| Formula | Space group | System | Theory | Remark | Site preference energy (by which it's more stable than N off-centre on a vacant Al site, in the Al-rich limit) [eV] | Site preference energy (by which it's more stable than N off-centre on a vacant Cu site, in the Al-rich limit) [eV] |
|---|---|---|---|---|---|---|
| Al₂Cu | I4/mcm | N in an interstitial position, theta phase, supercell of 96 atoms when defect-free | DFT (r2SCAN) | not checked against measurements | 1.09 | 0.42 |